Calculated properties

Crystal, Space group, Case, Functional, Result
CrNa2O3, Fddd, -, r2SCAN+U+rVV10, ρ 3.96 g/cm^3; decomposition energy (negative if stable) 50 meV per atom
CsMn2F6, Fd-3m, -, a test of r2SCAN's magnetic order (no splitting calculated), mean AM spin splitting at the HSE06 level 0.000 eV
GdRhAs, Pnma, -, r2SCAN, magnetic moment per atom 0.00 μB/atom
Cu2AgLiI4, P-42m, -, HSE06, theoretical energy gap 3.07 eV
CaTl2GeTe4, I-42m, -, HSE06, theoretical minimum vertical gap between the valence and conduction bands 0.82 eV
ScBeYO4, Pnma, "gap: HSE06, wavelength: 589, thickness: 500", "an independent-particle absorption spectrum (r2SCAN, shifted to HSE06's gap)", theoretical absorption onset relative to the band gap 0.18 eV; n(589 nm) 1.89; optical anisotropy Δn (589 nm) 0.055
strontium hexafluorosilicate (SrSiF6), R-3, -, r2SCAN0, formation enthalpy -3.89 eV per atom
ScY, P-6m2, -, PBE, theoretical energy gap 0.00 eV
PtSrP, P-6m2, -, r2SCAN, formation enthalpy -1.25 eV per atom
Au2SiS4, P2/c, -, HSE06, theoretical energy gap 1.45 eV
Co4MnPr, Cmmm, -, r2SCAN, formation enthalpy -0.03 eV per atom
lithium orthoborate (Li3BO3), R3m, "ion: Li, by: vacancy, directions: 1", "r2SCAN (on a learned potential's structures, which DFT didn't relax again where its forces were small, with any size correction from that potential's own relaxations)", migration barrier for vacancy-mediated Li diffusion 0.09 eV